First-principles data

PET-OMat-S (machine-learned potential) predicts that the (100) face of Y2Co2Zn (space group No. 71) (4.0 Å film) has a specific surface energy of 1.14 J/m².

WC predicts that a V_Ru^× center (next to 4 Al and 4 Nb) in TiNb2Ru6Al3 (space group No. 139) (24-atom cell, from the pure elements) (remark: doubtful: it includes the strain energy of another functional's geometry) has an E_f of 2.29 eV.

LDA predicts that the (111) face of Ti3Sb (space group No. 221) (4.7 Å film) has a density of states N(E) averaged over approximately EF ± 0.2 eV of 1.626 states/eV per atom.

r2SCAN-L predicts that Y2MnAsO8 (space group No. 119) has a largest local spin magnetic moment μ_spin of 1.544 μ_B.

PBEsol gives a V_Cu^× center in BaCuAs (space group No. 194) (24-atom cell, from the pure elements) an E_f of 0.51 eV.

PBEsol gives the (110) face of Au3Sn2Sb2 (space group No. 12) (8.1 Å film) a WF of 4.41 eV.

HSE06 gives a neutral Nb vacancy in Nb3Ru (space group Pm-3n) (32-atom cell, Ru-rich) (remark: doubtful: it includes the strain energy of another functional's geometry) an E_f of 3.50 eV.

r2SCAN predicts that CaLaPtSi (space group No. 6) has a ΔHf of -0.93 eV/atom.

PBEsol gives Ta3V2C5 (space group No. 12) a ΔHf of -0.60 eV/atom.

r2SCAN gives a neutral Ag-on-Ba antisite in BaAgO2 (space group P4/mmm) (32-atom cell) a density of states N(E) averaged over approximately EF ± 0.4 eV of 0.331 states/eV per atom.

r2SCAN gives the (11-20) face of LaHfAu2Ga2 (space group No. 187) (6.7 Å film) a calculated energy gap of 0.00 eV.

PBEsol predicts that the (001) face of Ta5NbMo6 (space group No. 71) (13.5 Å film) has a WF of 4.70 eV.

mBEEF predicts that In substituting for Sc in ScSnTe (space group P4/nmm) (1 in 8) (remark: doubtful: it includes the strain energy of another functional's geometry) has a substitution energy of 3.12 eV.

PBEsol+DMFT gives the (110) surface of RuZn4 (space group I4/m) (4.4 Å film) a largest long-lived d-shell local moment in the paramagnetic state of 0.203 μ_B, a largest equal-time local magnetic moment of any d shell of 1.310 μ_B and a quasiparticle mass enhancement factor m*/mb of 1.201.

r2SCAN+SOC predicts that the (110) face of Ag7Cu3 (space group No. 123) (8.1 Å film) (remark: doubtful: it includes the strain energy of another functional's geometry) has a specific surface energy of 1.15 J/m².

PBEsol+DMFT predicts that the (10-10) face of FeAl6Si2 (space group No. 189) (5.8 Å film) has a calculated energy gap of 0.00 eV.